Within G0W0@ωB97X-D3(BJ)//ωB97X-D3(BJ), gaseous VCl3(OSiMe3) (name: trichloro(trimethylsiloxo)vanadium) (remark: not checked against measurements) is found to have an ionization energy of occupied level 19, counted from the highest, degenerate levels grouped of 15.1 eV, an ionization energy of occupied level 20, counted from the highest, degenerate levels grouped of 17.3 eV, an ionization energy of occupied level 21, counted from the highest, degenerate levels grouped of 22.6 eV, an ionization energy of occupied level 22, counted from the highest, degenerate levels grouped of 23.5 eV, an ionization energy of occupied level 23, counted from the highest, degenerate levels grouped of 24.7 eV and an ionization energy of occupied level 24, counted from the highest, degenerate levels grouped of 30.3 eV.

gaseous Os(OH)4 (name: tetrahydroxoosmium) was studied in G0W0@ωB97X-D3(BJ)//ωB97X-D3(BJ) (remark: not checked against measurements; a ground state's spin is unsure), where its ionization energy of occupied level 19, counted from the highest, degenerate levels grouped equals 30.2 eV, its ionization energy of occupied level 20, counted from the highest, degenerate levels grouped equals 31.0 eV and its ionization energy of occupied level 21, counted from the highest, degenerate levels grouped equals 31.9 eV.

Within G0W0@ωB97X-D3(BJ)//ωB97X-D3(BJ), gaseous Sn(acac) (name: (acetylacetonato)tin) (remark: not checked against measurements) is found to have an ionization energy of occupied level 19, counted from the highest, degenerate levels grouped of 19.6 eV, an ionization energy of occupied level 20, counted from the highest, degenerate levels grouped of 22.9 eV, an ionization energy of occupied level 21, counted from the highest, degenerate levels grouped of 24.2 eV, an ionization energy of occupied level 22, counted from the highest, degenerate levels grouped of 25.0 eV and an ionization energy of occupied level 23, counted from the highest, degenerate levels grouped of 31.7 eV.

gaseous Ir(OAc) (name: (acetato)iridium) was studied in G0W0@ωB97X-D3(BJ)//ωB97X-D3(BJ) (remark: not checked against measurements; a ground state's spin is unsure), where its ionization energy of occupied level 19, counted from the highest, degenerate levels grouped equals 24.3 eV, its ionization energy of occupied level 20, counted from the highest, degenerate levels grouped equals 30.2 eV and its ionization energy of occupied level 21, counted from the highest, degenerate levels grouped equals 33.3 eV.

gaseous RhCp(CNMe) (name: (cyclopentadienyl)(methyl isocyanide)rhodium) was studied in G0W0@ωB97X-D3(BJ)//ωB97X-D3(BJ) (remark: not checked against measurements; a ground state's spin is unsure), where its ionization energy of occupied level 19, counted from the highest, degenerate levels grouped equals 17.5 eV, its ionization energy of occupied level 20, counted from the highest, degenerate levels grouped equals 18.6 eV, its ionization energy of occupied level 21, counted from the highest, degenerate levels grouped equals 22.0 eV, its ionization energy of occupied level 22, counted from the highest, degenerate levels grouped equals 24.9 eV, its ionization energy of occupied level 23, counted from the highest, degenerate levels grouped equals 26.4 eV and its ionization energy of occupied level 24, counted from the highest, degenerate levels grouped equals 29.7 eV.

gaseous Ru(allyl)2(cod) (name: bis(allyl)(1,5-cyclooctadiene)ruthenium) was studied in G0W0@ωB97X-D3(BJ)//ωB97X-D3(BJ) (remark: not checked against measurements), where its ionization energy of occupied level 19, counted from the highest, degenerate levels grouped equals 15.0 eV, its ionization energy of occupied level 20, counted from the highest, degenerate levels grouped equals 15.3 eV, its ionization energy of occupied level 21, counted from the highest, degenerate levels grouped equals 15.6 eV, its ionization energy of occupied level 22, counted from the highest, degenerate levels grouped equals 16.2 eV, its ionization energy of occupied level 23, counted from the highest, degenerate levels grouped equals 16.9 eV and its ionization energy of occupied level 24, counted from the highest, degenerate levels grouped equals 17.7 eV.

Within G0W0@ωB97X-D3(BJ)//ωB97X-D3(BJ), gaseous FeCl2(CO)3 (name: tricarbonyldichloroiron) (remark: not checked against measurements; a ground state's spin is unsure) is found to have an ionization energy of occupied level 19, counted from the highest, degenerate levels grouped of 17.6 eV, an ionization energy of occupied level 20, counted from the highest, degenerate levels grouped of 18.1 eV, an ionization energy of occupied level 21, counted from the highest, degenerate levels grouped of 20.4 eV, an ionization energy of occupied level 22, counted from the highest, degenerate levels grouped of 20.9 eV, an ionization energy of occupied level 23, counted from the highest, degenerate levels grouped of 23.7 eV and an ionization energy of occupied level 24, counted from the highest, degenerate levels grouped of 36.8 eV.

gaseous ZrF4(NHMe2) (name: (dimethylamine)tetrafluorozirconium) was studied in G0W0@ωB97X-D3(BJ)//ωB97X-D3(BJ) (remark: not checked against measurements), where its ionization energy of occupied level 19, counted from the highest, degenerate levels grouped equals 39.7 eV.

gaseous IrFCl3 (name: trichlorofluoroiridium) was studied in G0W0@ωB97X-D3(BJ)//ωB97X-D3(BJ) (remark: not checked against measurements), where its ionization energy of occupied level 19, counted from the highest, degenerate levels grouped equals 15.0 eV, its ionization energy of occupied level 20, counted from the highest, degenerate levels grouped equals 15.7 eV, its ionization energy of occupied level 21, counted from the highest, degenerate levels grouped equals 15.8 eV, its ionization energy of occupied level 22, counted from the highest, degenerate levels grouped equals 16.2 eV, its ionization energy of occupied level 23, counted from the highest, degenerate levels grouped equals 16.3 eV and its ionization energy of occupied level 24, counted from the highest, degenerate levels grouped equals 16.9 eV.

gaseous Fe(CO)4(NMe3) (name: tetracarbonyl(trimethylamine)iron) was studied in G0W0@ωB97X-D3(BJ)//ωB97X-D3(BJ) (remark: not checked against measurements), where its ionization energy of occupied level 19, counted from the highest, degenerate levels grouped equals 34.1 eV.

Within G0W0@ωB97X-D3(BJ)//ωB97X-D3(BJ), gaseous MnCp(C2H4)(CO)2 (name: dicarbonyl(cyclopentadienyl)(ethylene)manganese) (remark: not checked against measurements) is found to have an ionization energy of occupied level 19, counted from the highest, degenerate levels grouped of 19.4 eV, an ionization energy of occupied level 20, counted from the highest, degenerate levels grouped of 22.9 eV, an ionization energy of occupied level 21, counted from the highest, degenerate levels grouped of 24.0 eV, an ionization energy of occupied level 22, counted from the highest, degenerate levels grouped of 27.4 eV and an ionization energy of occupied level 23, counted from the highest, degenerate levels grouped of 33.8 eV.

Within G0W0@ωB97X-D3(BJ)//ωB97X-D3(BJ), gaseous Ir(hfac)(C2H4)2 (name: bis(ethylene)(hexafluoroacetylacetonato)iridium) (remark: not checked against measurements) is found to have an ionization energy of occupied level 19, counted from the highest, degenerate levels grouped of 15.8 eV, an ionization energy of occupied level 20, counted from the highest, degenerate levels grouped of 16.1 eV, an ionization energy of occupied level 21, counted from the highest, degenerate levels grouped of 16.1 eV, an ionization energy of occupied level 22, counted from the highest, degenerate levels grouped of 16.6 eV, an ionization energy of occupied level 23, counted from the highest, degenerate levels grouped of 16.9 eV and an ionization energy of occupied level 24, counted from the highest, degenerate levels grouped of 16.9 eV.

Within G0W0@ωB97X-D3(BJ)//ωB97X-D3(BJ), gaseous FeOF2 (name: difluorooxoiron) (remark: not checked against measurements) is found to have an ionization energy of occupied level 19, counted from the highest, degenerate levels grouped of 36.3 eV.

Within G0W0@ωB97X-D3(BJ)//ωB97X-D3(BJ), gaseous Cu(acac)(NCMe) (name: (acetonitrile)(acetylacetonato)copper) (remark: not checked against measurements) is found to have an ionization energy of occupied level 19, counted from the highest, degenerate levels grouped of 16.9 eV, an ionization energy of occupied level 20, counted from the highest, degenerate levels grouped of 18.4 eV, an ionization energy of occupied level 21, counted from the highest, degenerate levels grouped of 21.7 eV, an ionization energy of occupied level 22, counted from the highest, degenerate levels grouped of 23.1 eV, an ionization energy of occupied level 23, counted from the highest, degenerate levels grouped of 23.7 eV and an ionization energy of occupied level 24, counted from the highest, degenerate levels grouped of 25.8 eV.

Within G0W0@ωB97X-D3(BJ)//ωB97X-D3(BJ), gaseous Ti(NHtBu)(OMe)3 (name: (tert-butylamido)trimethoxotitanium) (remark: not checked against measurements) is found to have an ionization energy of occupied level 19, counted from the highest, degenerate levels grouped of 18.1 eV, an ionization energy of occupied level 20, counted from the highest, degenerate levels grouped of 21.7 eV, an ionization energy of occupied level 21, counted from the highest, degenerate levels grouped of 22.3 eV, an ionization energy of occupied level 22, counted from the highest, degenerate levels grouped of 23.7 eV, an ionization energy of occupied level 23, counted from the highest, degenerate levels grouped of 26.9 eV and an ionization energy of occupied level 24, counted from the highest, degenerate levels grouped of 29.8 eV.

gaseous Ir(MeCp)(C4H6) (name: (butadiene)(methylcyclopentadienyl)iridium) was studied in G0W0@ωB97X-D3(BJ)//ωB97X-D3(BJ) (remark: not checked against measurements), where its ionization energy of occupied level 19, counted from the highest, degenerate levels grouped equals 21.6 eV, its ionization energy of occupied level 20, counted from the highest, degenerate levels grouped equals 22.5 eV, its ionization energy of occupied level 21, counted from the highest, degenerate levels grouped equals 24.0 eV, its ionization energy of occupied level 22, counted from the highest, degenerate levels grouped equals 25.4 eV and its ionization energy of occupied level 23, counted from the highest, degenerate levels grouped equals 27.3 eV.

gaseous AuMe2(PMe3) (name: dimethyl(trimethylphosphine)gold) was studied in G0W0@ωB97X-D3(BJ)//ωB97X-D3(BJ) (remark: not checked against measurements), where its ionization energy of occupied level 19, counted from the highest, degenerate levels grouped equals 15.5 eV, its ionization energy of occupied level 20, counted from the highest, degenerate levels grouped equals 15.9 eV, its ionization energy of occupied level 21, counted from the highest, degenerate levels grouped equals 18.6 eV, its ionization energy of occupied level 22, counted from the highest, degenerate levels grouped equals 20.5 eV, its ionization energy of occupied level 23, counted from the highest, degenerate levels grouped equals 20.9 eV and its ionization energy of occupied level 24, counted from the highest, degenerate levels grouped equals 21.4 eV.

Within G0W0@ωB97X-D3(BJ)//ωB97X-D3(BJ), gaseous Mo(CO)4(PF3) (name: tetracarbonyl(trifluorophosphine)molybdenum) (remark: not checked against measurements) is found to have an ionization energy of occupied level 19, counted from the highest, degenerate levels grouped of 34.9 eV, an ionization energy of occupied level 20, counted from the highest, degenerate levels grouped of 38.3 eV and an ionization energy of occupied level 21, counted from the highest, degenerate levels grouped of 39.8 eV.

gaseous Cu(dmae)2 (name: bis(2-dimethylaminoethoxo)copper) was studied in G0W0@ωB97X-D3(BJ)//ωB97X-D3(BJ) (remark: not checked against measurements), where its ionization energy of occupied level 19, counted from the highest, degenerate levels grouped equals 12.4 eV, its ionization energy of occupied level 20, counted from the highest, degenerate levels grouped equals 12.5 eV, its ionization energy of occupied level 21, counted from the highest, degenerate levels grouped equals 12.7 eV, its ionization energy of occupied level 22, counted from the highest, degenerate levels grouped equals 12.7 eV, its ionization energy of occupied level 23, counted from the highest, degenerate levels grouped equals 12.9 eV and its ionization energy of occupied level 24, counted from the highest, degenerate levels grouped equals 13.1 eV.